gas-phase dissociation nOctSH → CH3CH2CH2CH2CH2CH2CH2CH2S + H, parent molecule: 1-octanethiol by CCSD(T)//ωB97X-D3(BJ) (remark: not checked against measurements) => bond dissociation energy at 0 K 3.66 eV
gas-phase dissociation SnMe3(OSiH3) → SnMe3 + SiH3O by ωB97M-V//ωB97X-D3(BJ) (remark: not checked against measurements) => bond dissociation energy at 0 K 4.37 eV
splitting of a free SbOF molecule into neutral SbO and F fragments by B2GP-PLYP-D3(BJ)//ωB97X-D3(BJ) (remark: not checked against measurements) => bond dissociation energy at 0 K 4.61 eV
gas-phase dissociation HfCp(OH) → HfCp + OH by B2GP-PLYP-D3(BJ)//ωB97X-D3(BJ) (remark: not checked against measurements; spin-contaminated) => bond dissociation energy at 0 K 5.79 eV
gas-phase dissociation ZrCpCl3 → ZrCl3 + Cp by ωB97M-V//ωB97X-D3(BJ) (remark: not checked against measurements) => bond dissociation energy at 0 K 4.23 eV
the gas-phase dissociation GeCl3(NiPr2) → GeCl3 + NiPr2 by PBE0-D3(BJ)//ωB97X-D3(BJ) (remark: not checked against measurements) => bond dissociation energy at 0 K 2.87 eV
the gas-phase dissociation AlMe2(OAc) → AlMe(OAc) + CH3 by ωB97M-V//ωB97X-D3(BJ) (remark: not checked against measurements) => bond dissociation energy at 0 K 3.83 eV
gas-phase dissociation GaMe2Et → GaMe2 + C2H5 by B2GP-PLYP-D3(BJ)//ωB97X-D3(BJ) (remark: not checked against measurements) => bond dissociation energy at 0 K 2.98 eV